Simulation summary

## Sn2SSe3 (Pmm2, No. 25)
DFT-HSE06 results
calculated band gap Eg: 0.0 eV

## Ca2CdTe3 (Immm, No. 71), fixed Ca2MgTe3 cell
DFT-r2SCAN results
calculated band gap Eg: 1.4 eV

## CaGa2GeO6 (R-3)
DFT-PBEsol results
calculated band gap Eg: 3.6 eV

## AgS2TaO7 (Cmcm, No. 63), (100) in-plane biaxial strain of +1.6%
SCAN+rVV10 results
calculated band gap Eg: 2.6 eV

## Ta5VRhNi (Pmm2, No. 25)
DFT-HSE06 results
calculated band gap Eg: 0.0 eV

## NaCu2InTiSe4 (P-42m, No. 111)
DFT-HSE06 results
calculated band gap Eg: 1.8 eV

## CdPb4Se2Te3 (C2/m, No. 12), external pressure of 1.5 GPa
DFT (LDA) results
remark: doubtful: the gap is so narrow that the bands may be crossed or inverted
calculated band gap Eg: 0.1 eV

## CdAl2O4 (Imma, No. 74), fixed CdFe2O4 cell
r²SCAN+rVV10 results
calculated band gap Eg: 2.3 eV

## Y3NbO7 (Pnma, No. 62)
DFT (LDA) results
calculated band gap Eg: 3.0 eV

## Rh2RuAl4 (R3m, No. 160), +2% equibiaxial strain in (0001), other strain components zero
r²SCAN+rVV10 results
calculated band gap Eg: 0.0 eV

## La2PbI2 (R-3m), +1% biaxial strain in the (001) plane
M05-2X results
calculated band gap Eg: 2.8 eV

## OsGaO4 (P2_1/c, No. 14), +1% equibiaxial strain in (100), other strain components zero
DFT-r2SCAN results
calculated band gap Eg: 0.0 eV

## Ta2O5 (C2/m, No. 12), -2.25% equibiaxial strain in (010), other strain components zero
DD-RSH-CAM results
calculated band gap Eg: 6.3 eV
lab value: unstrained Ta2O5 (phase not stated): band gap = 4.2 eV (300 K)

## AuTlCl4 (C2/m, No. 12), fixed AuTlBr4 cell
rev-vdW-DF2 results
calculated band gap Eg: 1.5 eV

## SrLaO4 (C2/m, No. 12), C2/m-ordered, unlike-pair fraction 64%
DFT-HSE06 results
calculated band gap Eg: 0.0 eV

## TiVHf2S8 (P-3m1, No. 164)
PBEsol+DMFT results
calculated band gap Eg: 0.0 eV